Simulation summary

| compound | symmetry | system | functional | remark | result |
|---|---|---|---|---|---|
| (100)-oriented As2B2GaSb surface | Imm2 | film 7.1 angstroms in thickness | DFT-LDA | - | calculated band gap Eg 0.16 eV |
| (110)-oriented AgInLaSr surface | F-43m | film 8.2 angstroms in thickness | r2SCAN+SOC | doubtful: it includes the strain energy of another functional's geometry | specific surface energy 0.69 J/m² |
| ordered Mg0.125Cd0.5Zn0.375O | P3m1 | neutral Zn(Cd) defect (site 2 of 4), 48-atom host supercell | HISS | - | calculated maximum bandgap in the neighbourhood of the Fermi energy 1.893 eV; calculated energy gap between occupied and unoccupied states 1.893 eV |
| BPRu2Y | Cmcm | - | PET-OMAD-S (machine-learned potential) | - | formation energy -0.74 eV atom⁻¹ |